{"compound": "*CCN → *C2 + *N on Al3Ta(110) (Al-terminated)", "method": "harmonic transition-state theory on r2SCAN+rVV10//rev-vdW-DF2", "remark": "the same calculation in rev-vdW-DF2 missed its lab check on barriers", "log10 k_fwd (s⁻¹) at 200 °C": -2.1, "log10 k_fwd (s⁻¹) at 300 °C": 0.5, "log10 k_fwd (s⁻¹) at 400 °C": 2.3, "log10 of the reverse rate constant in s⁻¹ at 300 °C, per site at unit coverages": 4.0}
{"compound": "reaction cyclo[C(CHCH3)CHCHCHCHCH]* → cyclo[C(CHCH2)CHCHCHCHCH]* + H* on Ru(0001) precovered with 2.0 CN per nm²", "system": "1.02 nm² cell", "method": "harmonic transition-state theory on r2SCAN+rVV10//rev-vdW-DF2", "remark": "the same calculation in rev-vdW-DF2 missed its lab check on clean surfaces' barriers", "log10 k_fwd (s⁻¹) at 200 °C": 6.3, "log10 k_fwd (s⁻¹) at 300 °C": 7.4, "log10 k_fwd (s⁻¹) at 400 °C": 8.3, "log10 of the reverse rate constant in s⁻¹ at 300 °C, per site at unit coverages": 2.8}
{"compound": "splitting of surface-bound OH into adsorbed hydrogen and oxygen atoms on Si-terminated NiSi2(111)", "method": "harmonic transition-state theory on rev-vdW-DF2", "remark": "this method missed its lab check on barriers", "log10 k_fwd (s⁻¹) at 200 °C": -2.0, "log10 k_fwd (s⁻¹) at 300 °C": 0.5, "log10 k_fwd (s⁻¹) at 400 °C": 2.3, "log10 of the reverse rate constant in s⁻¹ at 300 °C, per site at unit coverages": 6.9}
{"compound": "surface step MoO2(acac)* → MoO2* + acac* on the Mo(111) surface", "system": "acac: acetylacetonate", "method": "harmonic transition-state theory on rev-vdW-DF2", "remark": "this method missed its lab check on barriers; an earlier saddle may be higher; no saddle, and the path may rise further", "log10 k_fwd (s⁻¹) at 200 °C": 7.5, "log10 k_fwd (s⁻¹) at 300 °C": 8.5, "log10 k_fwd (s⁻¹) at 400 °C": 9.2, "log10 of the reverse rate constant in s⁻¹ at 300 °C, per site at unit coverages": 2.9}
{"compound": "loss of one Cl atom from adsorbed Al(C2H5)3Cl to the Al/Co-terminated CoAl(110) surface, leaving Al(C2H5)3* and Cl*", "method": "harmonic transition-state theory on RPBE//rev-vdW-DF2", "log10 k_fwd (s⁻¹) at 200 °C": 11.5, "log10 k_fwd (s⁻¹) at 300 °C": 11.7, "log10 k_fwd (s⁻¹) at 400 °C": 11.8, "log10 of the reverse rate constant in s⁻¹ at 300 °C, per site at unit coverages": 2.5}
{"compound": "the reaction PH3* → PH2* + H* on Ir(111)", "method": "harmonic transition-state theory on r2SCAN+rVV10//rev-vdW-DF2", "remark": "the same calculation in rev-vdW-DF2 missed its lab check on barriers; the saddle is mainly another motion than the bond's breaking", "log10 k_fwd (s⁻¹) at 200 °C": 9.5, "log10 k_fwd (s⁻¹) at 300 °C": 9.9, "log10 k_fwd (s⁻¹) at 400 °C": 10.2, "log10 of the reverse rate constant in s⁻¹ at 300 °C, per site at unit coverages": 2.4, "log10 of the reactive sticking coefficient at 300 °C": 0.0}
{"compound": "the reaction Al(C2H5)2(acac)* → Al(C2H5)(acac)* + C2H5* on Al/Ni-terminated NiAl(110)", "system": "acac: acetylacetonate", "method": "harmonic transition-state theory on optB88-vdW//rev-vdW-DF2", "remark": "the same calculation in rev-vdW-DF2 missed its lab check on barriers", "log10 k_fwd (s⁻¹) at 200 °C": 2.3, "log10 k_fwd (s⁻¹) at 300 °C": 4.0, "log10 k_fwd (s⁻¹) at 400 °C": 5.2, "log10 of the reverse rate constant in s⁻¹ at 300 °C, per site at unit coverages": 0.0, "log10 of the reactive sticking coefficient at 300 °C": -7.0}
{"compound": "the reaction TaBr4* → TaBr3* + Br* on Si-terminated TaSi2(10-12)", "method": "harmonic transition-state theory on r2SCAN+rVV10//rev-vdW-DF2", "remark": "the same calculation in rev-vdW-DF2 missed its lab check on barriers", "log10 k_fwd (s⁻¹) at 200 °C": 12.0, "log10 k_fwd (s⁻¹) at 300 °C": 12.1, "log10 k_fwd (s⁻¹) at 400 °C": 12.1}
{"compound": "reaction SiN(CH3)2* + H* → HN(CH3)2* + Si* on Mo/Si-terminated tetragonal MoSi2(110)", "method": "harmonic transition-state theory on optB88-vdW//rev-vdW-DF2", "remark": "the same calculation in rev-vdW-DF2 missed its lab check on barriers", "log10 of the site-normalized forward rate constant in s⁻¹ at unit coverages, 200 °C": -2.1, "log10 of the site-normalized forward rate constant in s⁻¹ at unit coverages, 300 °C": 0.5, "log10 of the site-normalized forward rate constant in s⁻¹ at unit coverages, 400 °C": 2.4, "log10 of the reverse rate constant in s⁻¹ at 300 °C, per site at unit coverages": -0.7}
{"compound": "reaction Co(CH3NC(CH2)NCH3)(Me-amd)* → Co(Me-amd)* + CH3NC(CH2)NCH3* on Si-terminated CoSi2(111)", "system": "Me-amd: N,N'-dimethylacetamidinate", "method": "harmonic transition-state theory on rev-vdW-DF2", "remark": "this method missed its lab check on barriers; the barrier may be too low, as DFT didn't follow the whole path", "log10 k_fwd (s⁻¹) at 200 °C": 4.3, "log10 k_fwd (s⁻¹) at 300 °C": 6.1, "log10 k_fwd (s⁻¹) at 400 °C": 7.4, "log10 of the reverse rate constant in s⁻¹ at 300 °C, per site at unit coverages": 0.3}
{"compound": "formation of AlBr* and N(CH3)2* from Al(N(CH3)2)Br* on the Al-terminated (110) facet of γ-phase TiAl", "method": "harmonic transition-state theory on optB88-vdW//rev-vdW-DF2", "remark": "the same calculation in rev-vdW-DF2 missed its lab check on barriers", "log10 k_fwd (s⁻¹) at 200 °C": 3.8, "log10 k_fwd (s⁻¹) at 300 °C": 5.5, "log10 k_fwd (s⁻¹) at 400 °C": 6.7, "log10 of the reverse rate constant in s⁻¹ at 300 °C, per site at unit coverages": 9.1}
{"compound": "CH3C(O)NCH2* + O* → CH3C(O)NCH* + OH* step on the (111) surface of Ni", "method": "harmonic transition-state theory on RPBE//rev-vdW-DF2", "log10 of the site-normalized forward rate constant in s⁻¹ at unit coverages, 200 °C": -0.6, "log10 of the site-normalized forward rate constant in s⁻¹ at unit coverages, 300 °C": 1.8, "log10 of the site-normalized forward rate constant in s⁻¹ at unit coverages, 400 °C": 3.6, "log10 of the reverse rate constant in s⁻¹ at 300 °C, per site at unit coverages": 4.2}
{"compound": "Pt(CH3)2* + O* → Pt(CH2)(CH3)* + OH* step on the (111) surface of Pt", "method": "harmonic transition-state theory on optB88-vdW//rev-vdW-DF2", "remark": "the same calculation in rev-vdW-DF2 missed its lab check on barriers", "log10 of the site-normalized forward rate constant in s⁻¹ at unit coverages, 200 °C": 0.3, "log10 of the site-normalized forward rate constant in s⁻¹ at unit coverages, 300 °C": 2.3, "log10 of the site-normalized forward rate constant in s⁻¹ at unit coverages, 400 °C": 3.7, "log10 of the reverse rate constant in s⁻¹ at 300 °C, per site at unit coverages": 1.3}
{"compound": "Si2Cl6(ads) → 2 SiCl3(ads) on PtSi(011) (Si termination, cell axes b < a < c)", "method": "harmonic transition-state theory on optB88-vdW//rev-vdW-DF2", "remark": "the same calculation in rev-vdW-DF2 missed its lab check on barriers; DFT didn't follow the whole path", "log10 k_fwd (s⁻¹) at 200 °C": 7.0, "log10 k_fwd (s⁻¹) at 300 °C": 8.0, "log10 k_fwd (s⁻¹) at 400 °C": 8.6, "log10 of the reverse rate constant in s⁻¹ at 300 °C, per site at unit coverages": -6.5, "log10 of the reactive sticking coefficient at 300 °C": -3.5}
{"compound": "the reaction AlClF2* → AlClF* + F* on Al-terminated RuAl(100)", "method": "harmonic transition-state theory on optB88-vdW//rev-vdW-DF2", "remark": "the same calculation in rev-vdW-DF2 missed its lab check on barriers", "log10 k_fwd (s⁻¹) at 200 °C": 1.6, "log10 k_fwd (s⁻¹) at 300 °C": 3.6, "log10 k_fwd (s⁻¹) at 400 °C": 5.0, "log10 of the reverse rate constant in s⁻¹ at 300 °C, per site at unit coverages": 8.6, "log10 of the reactive sticking coefficient at 300 °C": 0.0}
{"compound": "breakdown of CHCHCHCHCHCHCCH already adsorbed on Al-terminated θ-CuAl2(001) into co-products CHCHCHCHCCH* and C2H2*", "method": "harmonic transition-state theory on RPBE//rev-vdW-DF2", "remark": "the surface itself rearranges", "log10 k_fwd (s⁻¹) at 200 °C": -1.0, "log10 k_fwd (s⁻¹) at 300 °C": 1.7, "log10 k_fwd (s⁻¹) at 400 °C": 3.5, "log10 of the reverse rate constant in s⁻¹ at 300 °C, per site at unit coverages": 0.1}
{"compound": "Rh(CH2CHCH)_ads → Rh_ads + CH2CHCH_ads step on the Al/Rh-terminated RhAl(110) surface", "method": "harmonic transition-state theory on rev-vdW-DF2", "remark": "this method missed its lab check on barriers", "log10 k_fwd (s⁻¹) at 200 °C": 3.5, "log10 k_fwd (s⁻¹) at 300 °C": 5.2, "log10 k_fwd (s⁻¹) at 400 °C": 6.5, "log10 of the reverse rate constant in s⁻¹ at 300 °C, per site at unit coverages": 11.0}
{"compound": "the reaction PF2O* → PFO* + F* on Rh(111)", "method": "harmonic transition-state theory on optB88-vdW//rev-vdW-DF2", "remark": "the same calculation in rev-vdW-DF2 missed its lab check on barriers", "log10 k_fwd (s⁻¹) at 200 °C": 0.2, "log10 k_fwd (s⁻¹) at 300 °C": 2.4, "log10 k_fwd (s⁻¹) at 400 °C": 3.9, "log10 of the reverse rate constant in s⁻¹ at 300 °C, per site at unit coverages": 7.0}
{"compound": "AlH(CH3)2* → Al(CH3)2* + H* on Al-precovered Al/Sc-terminated Al3Sc(111) (16.4 Al/nm²)", "system": "1.16 nm² cell", "method": "harmonic transition-state theory on RPBE//rev-vdW-DF2", "remark": "the surface itself rearranges; the layer rearranges into a lower form than its reference; an adsorbed state may be short-lived; the barrier may be too high, as the path starts above the reactants' lowest state; counts from the reactant's rearranged layer", "log10 k_fwd (s⁻¹) at 200 °C": 7.7, "log10 k_fwd (s⁻¹) at 300 °C": 8.7, "log10 k_fwd (s⁻¹) at 400 °C": 9.4, "log10 of the reverse rate constant in s⁻¹ at 300 °C, per site at unit coverages": 10.6}
{"compound": "reaction Zr(CH3)(Cp)* → Zr(Cp)* + CH3* on Si-terminated ZrSi2(021) (axes c < a < b)", "method": "harmonic transition-state theory on RPBE//rev-vdW-DF2", "log10 k_fwd (s⁻¹) at 200 °C": 11.7, "log10 k_fwd (s⁻¹) at 300 °C": 12.0, "log10 k_fwd (s⁻¹) at 400 °C": 12.1, "log10 of the reverse rate constant in s⁻¹ at 300 °C, per site at unit coverages": 1.0}
{"compound": "HN(CH3)2(ads) → N(CH3)2(ads) + H(ads) on Ni-terminated δ-Ni2Si(100) (axes b < a < c)", "method": "harmonic transition-state theory on rev-vdW-DF2", "remark": "this method missed its lab check on barriers", "log10 k_fwd (s⁻¹) at 200 °C": -1.3, "log10 k_fwd (s⁻¹) at 300 °C": 1.1, "log10 k_fwd (s⁻¹) at 400 °C": 2.8, "log10 of the reverse rate constant in s⁻¹ at 300 °C, per site at unit coverages": 3.4, "log10 of the reactive sticking coefficient at 300 °C": -3.1}
{"compound": "dissociation of adsorbed CH3NHC into adsorbed CH3NC and H on Co(0001)", "method": "harmonic transition-state theory on optB88-vdW//rev-vdW-DF2", "remark": "the same calculation in rev-vdW-DF2 missed its lab check on barriers", "log10 k_fwd (s⁻¹) at 200 °C": 1.4, "log10 k_fwd (s⁻¹) at 300 °C": 3.3, "log10 k_fwd (s⁻¹) at 400 °C": 4.7, "log10 of the reverse rate constant in s⁻¹ at 300 °C, per site at unit coverages": 2.4}
{"compound": "dissociation of adsorbed CH3NC(CH3)N into adsorbed CH3C(N)NCH2 and H on Cu(111)", "method": "harmonic transition-state theory on RPBE//rev-vdW-DF2", "log10 k_fwd (s⁻¹) at 200 °C": -1.9, "log10 k_fwd (s⁻¹) at 300 °C": 0.6, "log10 k_fwd (s⁻¹) at 400 °C": 2.4, "log10 of the reverse rate constant in s⁻¹ at 300 °C, per site at unit coverages": 7.6}
{"compound": "the reaction SiH2Cl* → SiHCl* + H* on Ni/Si-terminated NiSi(111)", "method": "harmonic transition-state theory on optB88-vdW//rev-vdW-DF2", "remark": "the same calculation in rev-vdW-DF2 missed its lab check on barriers", "log10 k_fwd (s⁻¹) at 200 °C": 6.7, "log10 k_fwd (s⁻¹) at 300 °C": 7.8, "log10 k_fwd (s⁻¹) at 400 °C": 8.5, "log10 of the reverse rate constant in s⁻¹ at 300 °C, per site at unit coverages": 4.2}
{"compound": "reaction TiHCpCl2* → TiCpCl2* + H* on Al-terminated Al3Ti(110)", "method": "harmonic transition-state theory on r2SCAN+rVV10//rev-vdW-DF2", "remark": "the same calculation in rev-vdW-DF2 missed its lab check on barriers; may include the slab's own magnetism", "log10 k_fwd (s⁻¹) at 200 °C": 8.4, "log10 k_fwd (s⁻¹) at 300 °C": 9.2, "log10 k_fwd (s⁻¹) at 400 °C": 9.8, "log10 of the reverse rate constant in s⁻¹ at 300 °C, per site at unit coverages": 10.0}
{"compound": "loss of one H atom from adsorbed CH3NH2 to the N/Ti-terminated TiN(100) surface, leaving CH3NH* and H*", "method": "harmonic transition-state theory on RPBE//rev-vdW-DF2", "log10 k_fwd (s⁻¹) at 200 °C": 2.6, "log10 k_fwd (s⁻¹) at 300 °C": 4.4, "log10 k_fwd (s⁻¹) at 400 °C": 5.7, "log10 of the reverse rate constant in s⁻¹ at 300 °C, per site at unit coverages": 7.9, "log10 of the reactive sticking coefficient at 300 °C": -9.7}
{"compound": "Ta(NH)I* → TaI* + NH* on TaN(10-11) (ε phase, N-term.)", "method": "harmonic transition-state theory on rev-vdW-DF2", "remark": "this method missed its lab check on barriers; the saddle has no imaginary mode on a rigid slab", "log10 k_fwd (s⁻¹) at 200 °C": 4.1, "log10 k_fwd (s⁻¹) at 300 °C": 5.6, "log10 k_fwd (s⁻¹) at 400 °C": 6.6, "log10 of the reverse rate constant in s⁻¹ at 300 °C, per site at unit coverages": 8.0}
{"compound": "reaction W((CH3)3CN)(N(CH3)2)2* → W(N(CH3)2)2* + (CH3)3CN* on Si-terminated tetragonal WSi2(112)", "method": "harmonic transition-state theory on RPBE//rev-vdW-DF2", "log10 k_fwd (s⁻¹) at 200 °C": -1.0, "log10 k_fwd (s⁻¹) at 300 °C": 1.5, "log10 k_fwd (s⁻¹) at 400 °C": 3.2, "log10 of the reverse rate constant in s⁻¹ at 300 °C, per site at unit coverages": 0.8}
{"compound": "dissociation of adsorbed CN into C and N adatoms on the Si-terminated Mo3Si(110) surface", "method": "harmonic transition-state theory on r2SCAN+rVV10//rev-vdW-DF2", "remark": "the same calculation in rev-vdW-DF2 missed its lab check on barriers; the barrier may be too low, as DFT didn't follow the whole path", "log10 k_fwd (s⁻¹) at 200 °C": 0.0, "log10 k_fwd (s⁻¹) at 300 °C": 2.2, "log10 k_fwd (s⁻¹) at 400 °C": 3.8, "log10 of the reverse rate constant in s⁻¹ at 300 °C, per site at unit coverages": 6.3}